DFT results

monoclinic LaTi2Pd2 [C2/m]; r²SCAN; net spin moment 0.0 μB per atom
Sc4P3Te [R-3m]; r²SCAN; net spin moment 0.0 μB per atom
hexagonal KZnP [P6_3/mmc]; LAK; net spin moment 0.0 μB per atom
orthorhombic NaNi3O5 [Pnma]; r²SCAN; net spin moment 0.0 μB per atom